First-principles data

* barium palladium germanide BaPdGe$_3$ (I4mm), (1 0 0) surface, 9.1 Å thick layer: HSE12s theoretical band gap 0.00 eV
* V3W (Cmcm), (001) surface, 8.5 Å film: v2-sregTM theoretical band gap 0.00 eV
* indium gallium aluminum nitride InGa$_3$Al$_2$N$_6$ (P31m), (10$\bar{1}$0) surface, 4.8 Å thick layer: N12-SX theoretical band gap 2.70 eV
* Sc-Au-Ag-Ga compound ScAuAgGa, (110)-oriented film, roughly 9 Å in thickness, outermost Ag sites occupied by Li: HSE06 theoretical band gap 0.00 eV
* scandium indium nitride ScIn$_2$N$_3$ (Immm), (0 1 0) surface, 4.6 Å thick layer: HSEsol theoretical band gap 1.48 eV
* LaNiSiN (P4/nmm), (100) surface, 9.5 Å film: HSE06 theoretical band gap 0.00 eV
* BaAuGe (P-6m2), (11-20) surface, 8.9 Å film: HSE06 theoretical band gap 0.00 eV
* Nb7Ru (I4/mmm), (100) surface, 9.1 Å film: r²SCAN theoretical band gap 0.00 eV
* iron gold antimonide FeAuSb$_4$ (P2$_1$/c): HSE06 theoretical band gap 0.00 eV
* Ti-Mo-Rh compound Ti$_3$MoRh$_2$ (P4/mmm): vdW-DF3-opt1 theoretical band gap 0.00 eV
* Cs2ThI6 (Fm-3m): r2SCAN+SOC theoretical band gap 3.20 eV
* lithium copper oxide Li$_5$CuO$_4$, (100)-oriented film, approximately 10 Å thick, indexed in the ordered unit cell, with K on the outermost Li sites: HSE06 theoretical band gap 1.04 eV
* Hg3Zn2Se2Te3 (Cm): HSE06 theoretical band gap 0.47 eV
* tantalum antimonide Ta$_5$Sb$_4$ (I4/m), (0 0 1) surface, 3.5 Å thick layer: GGA-PBEsol theoretical band gap 0.00 eV
* Au-Zn compound AuZn$_5$ (P2$_1$/m), (1 0 0) surface, 7.7 Å thick layer: HSE06 theoretical band gap 0.00 eV
* Au-Cu-Sn compound Au$_2$CuSn$_3$ (C2/m): HSE06 theoretical band gap 0.00 eV
* CaO2 (Immm), (001) surface, 9.1 Å film: SCAN+rVV10 theoretical band gap 2.51 eV
* Pb2CN2Cl2 (C2/m): HSE06 theoretical band gap 3.25 eV
* Sn$_3$Si$_2$C (Cm): MS2 theoretical band gap 0.00 eV
* Mg$_2$InAsN$_4$ (Pmn2$_1$): HSE06 theoretical band gap 3.00 eV
* In$_6$P$_4$SbAs (C222): evGW0@r2SCAN theoretical band gap 0.67 eV
* CaLaCuTe3 (P21/m), (110) surface, 7.7 Å film: r²SCAN theoretical band gap 1.46 eV
* FeRh$_4$ZnSnPb (I$\bar{4}$m2): HSE06 theoretical band gap 0.00 eV
* yttrium indium telluride Y$_5$InTe$_4$ (I4/m), (1 0 0) surface, 9.6 Å thick layer: HSE06 theoretical band gap 0.00 eV